[PET-OMAD-S (machine-learned potential)] Y6RhIn2 in P-62m, #189, neutral vacancy on the Y sublattice (13-fold site), 27-atom supercell, elemental reference states: defect formation enthalpy ΔH_f = 1.84 eV
[PET-MAD-S 1.6 (machine-learned potential)] Y4CS3 in I4/mmm, #139, P-for-S substitution (site 1 of 2), 1-in-12 replacement: substitutional energy = 1.06 eV
[GAM] (10-10) UAu2 surface in P6/mmm, #191, thickness t = 4.1 Å (remark: not the ground state): electron work function = 4.58 eV
[PBEsol] BC8 Si, Ti substitutional, 1-in-64 replacement: substitutional energy = 0.54 eV
[HISS] ordered YIn0.5Al0.5N2 in Pm, #6, neutral vacancy on the Al sublattice, 32-atom supercell: theoretical largest energy gap near the Fermi level = 1.839 eV, theoretical occupied-unoccupied gap = 1.839 eV, net spin magnetic moment per cell = 3 Bohr magnetons, maximum site-projected spin moment = 0.730 Bohr magnetons
[r²SCAN] LaGd2Al3F18 in Immm, #71 (remark: doubtful): hole effective mass m_h* harmonically averaged over directions = 4.907 m_e
[HSE06] (110) ScZr4Co5 surface in P4/mmm, #123, thickness t = 8.9 Å: DOS near E_F (about ±0.2 eV) = 0.514 states/eV per atom, spin polarisation near the Fermi level = -0.22 %, maximum site-projected spin moment = 1.730 Bohr magnetons
[rVV10] ordered Zr0.5Ti0.5Se2 in P2/m, #10, Sn-for-Se substitution (next to 1 Ti and 2 Zr), 1-in-16 replacement: substitutional energy = 2.22 eV
[r²SCAN] Zr2RuPtGe2 in Pmc21: enthalpy of formation = -0.94 eV atom⁻¹
[PBEsol] Y4SbAsSe2 in P2/m, #10, Sn-for-Sb substitution, 1-in-4 replacement: DOS near E_F (about ±0.4 eV) = 0.332 states/eV per atom
[r²SCAN+D3(BJ)] Sc2S3 in C2/c, (010) surface, 16.3 Å film: theoretical E_gap = 1.54 eV [measured: bulk Sc2S3 (Fddd): band gap = 2.8 eV]
[LDA] (010) ScBi3Se6 surface in P2_1/m, #11, thickness t = 4.0 Å: E_vac − E_VBM = 5.75 eV
[PBEsol] (100) CaFeCoC2 surface in I-4m2, #119, thickness t = 8.5 Å: surface formation energy = 2.31 J/m2
[PET-OMat-S (machine-learned potential)] HfPd2Ag in P4/mmm, #123: average volume per atom = 17.2 A^3/atom
[r²SCAN+D4] Ga4NP2As in Cm, #8: theoretical occupied-unoccupied gap = 0.030 eV
[HSEsol] Ag3NO3Se in R3c, #161, Sb-for-Ag substitution, 1-in-12 replacement: theoretical largest energy gap near the Fermi level = 1.057 eV, theoretical occupied-unoccupied gap = 1.034 eV
[PBEsol] ordered Sn0.5Ge0.5Se2 in P-42c, #112, neutral vacancy on the Ge sublattice, 24-atom supercell, elemental reference states: defect formation enthalpy ΔH_f = 1.33 eV
[PBEsol] orthorhombic V2O5 in Pmmn, #59, As-for-O substitution (2-fold site), 1-in-20 replacement: net spin magnetic moment per cell = 5 Bohr magnetons, maximum site-projected spin moment = 0.991 Bohr magnetons
[PBEsol] (100) K2HgGeSe4 surface in I-42m, #121, thickness t = 7.9 Å: surface formation energy = 0.21 J/m2
[HSE06] Na2MgAlF7 weberite, neutral vacancy on the F sublattice (next to 2 Mg), 44-atom supercell: average outward relaxation of the first-neighbor shell around the defect = -0.010 angstrom, largest atomic shift in the host crystal = 0.191 angstrom
[r²SCAN] Fe7Ni3 in C2/m, (100) surface, 12.6 Å film: DOS near E_F (about ±0.2 eV) = 0.862 states/eV per atom, spin polarisation near the Fermi level = -68.60 %, maximum site-projected spin moment = 3.104 Bohr magnetons
[PET-OMat-S (machine-learned potential)] Ga2AlPAs2 in Imm2, #44: enthalpy of formation = -0.41 eV atom⁻¹
[LDA] ordered Cd0.625Hg0.25Zn0.125S in Cm, #8, neutral antisite Zn on the Hg sublattice (site 2 of 2), 48-atom supercell, elemental reference states (remark: doubtful: it includes the strain energy of another functional's geometry): defect formation enthalpy ΔH_f = -0.58 eV
[vdW-DF3-opt1] Hf2ZrSeTe5 in P3m1, #156, Y-for-Hf substitution (next to 3 Se and 3 Te), dopant: Y, 12.5%: DOS near E_F (about ±0.4 eV) = 0.247 states/eV per atom